Compound  Symmetry  Theory  V/N [Å^3/atom]
AgZn2  P63/mmc  PET-OMAD-S (machine-learned potential)  14.7
Sc6MgCdC2  Fm-3m  vdW-DF-cx  18.8